At the r²SCAN+D3(BJ) level, an atomically thin sheet of Hf2 Nb1 Te2 (space group I4/mmm) (1 monolayer) shows an E_f of -0.60 eV per atom.
At the r²SCAN+rVV10 level, gallium-site lead (Pb_Ga) (site 4 of 4) in B1 Ga4 N1 P4 (space group R3m) (site fraction 1/12) (remark: doubtful: the moment doesn't fit the electron count, so bands are partly filled on this k-mesh) shows a total spin magnetic moment of the cell of 0.750 μ_B and a maximum spin magnetic moment on a single atom of 0.152 μ_B.
At the PET-OMAD-S (machine-learned potential) level, a neutral antimony-on-sulfur antisite (Sb_S) (2-fold site) in Au1 S2 Sb1 (space group P-1) (32-atom supercell, referenced to the pure elements) shows a defect formation energy of 1.34 eV.
According to r²SCAN-L, Ba2SrTaO6 (space group P21/c) has a DOS within ~0.4 eV of E_F of 1.013 states/eV per atom.
According to rev-vdW-DF2, Ga1 N1 V3 (space group Cmcm) has a DOS within ~0.4 eV of E_F of 0.760 states/eV per atom.
According to DFT-r2SCAN, Hf substituting for Nb in C15 NbCo2 (space group Fd-3m) (1 in 8) has a near-E_F spin polarization of -1.90 % and a maximum spin magnetic moment on a single atom of 1.505 μ_B.
At the DFT-HSE06 level, a neutral vacancy on the magnesium sublattice (V_Mg) (site 2 of 3) in Ag5 Mg5 Zn2 (space group C2/m) (36-atom host supercell) shows a DOS within ~0.4 eV of E_F of 0.271 states/eV per atom.
According to DFT-PBEsol, Ag1 Co1 Hf4 (110) (space group P4/mmm) (8.9 Å slab) has a work function Φ of 3.90 eV.